Calculated properties

At the DFT-PBEsol level, GaAl3N4 in P-43m (+1.5% biaxial strain in the (111) plane, other dimensions held) shows a strain energy per atom of 7.037 meV atom⁻¹ and a mean in-plane stress σ_∥ (positive = tensile) of 7.174 GPa.
According to PET-OMat-S (machine-learned potential), intermetallic NbGa3 in I4/mmm, tetragonal (+1.6% [001] uniaxial strain) has a strain energy per atom of 2.934 meV atom⁻¹ and an axial stress under uniaxial loading (tensile positive) of 3.569 GPa.
According to DFT-PBEsol, Si4C3Ge in I-42m, tetragonal (-0.5% [110] uniaxial strain) has a strain energy per atom of 0.297 meV atom⁻¹ and an axial stress under uniaxial loading (tensile positive) of -1.524 GPa.
According to DFT-PBEsol, chalcopyrite ZnSnSb2 (-1% [110] uniaxial strain) has a strain energy per atom of 0.578 meV atom⁻¹ and an axial stress under uniaxial loading (tensile positive) of -0.641 GPa.
According to BEEF-vdW, wurtzite BAs ((10-10) plane strained biaxially by +0.5%) has a strain energy per atom of 0.718 meV atom⁻¹ and a mean in-plane stress σ_∥ (positive = tensile) of 1.685 GPa.
According to DFT-r2SCAN, potassium platinum sulfide (K2PtS2) in Immm, orthorhombic (+3% equibiaxial strain in (010), other strain components zero) has a strain energy per atom of 14.89 meV atom⁻¹ and a mean in-plane stress σ_∥ (positive = tensile) of 3.101 GPa.
At the DFT-r2SCAN level, bct Si in I4/mmm, tetragonal (-0.75% [001] uniaxial strain) shows a strain energy per atom of 0.691 meV atom⁻¹ and an axial stress under uniaxial loading (tensile positive) of -1.393 GPa.
At the MACE-MPA-0 (machine-learned potential) level, scandium thallium indium chloride (ScTl2InCl6) in R3, rhombohedral (-1.5% [1-100] uniaxial strain) shows a strain energy per atom of 0.291 meV atom⁻¹ and an axial stress under uniaxial loading (tensile positive) of -0.179 GPa.
According to DFT-PBEsol, Ra2AsI in R-3m (-1% uniaxial strain along [11-20]) has a strain energy per atom of 0.420 meV atom⁻¹ and an axial stress under uniaxial loading (tensile positive) of -0.306 GPa.
At the DFT-r2SCAN level, cesium cadmium sulfide (Cs2CdS2) in Ibam, orthorhombic ((010) plane strained biaxially by +0.8%) shows a strain energy per atom of 0.574 meV atom⁻¹ and a mean in-plane stress σ_∥ (positive = tensile) of 0.321 GPa.
According to DFT-PBEsol, Sc5C3N in P6_3mc, hexagonal ([0001]–[1-100] shear strain: +4.5%) has a strain energy per atom of 2.683 meV atom⁻¹ and a τ_shear of 1.591 GPa.
According to PET-OMAD-S (machine-learned potential), magnesium cadmium sulfide (Mg3CdS4) in P-43m, cubic (-2.25% [001] uniaxial strain) has a strain energy per atom of 0.928 meV atom⁻¹ and an axial stress under uniaxial loading (tensile positive) of -0.551 GPa.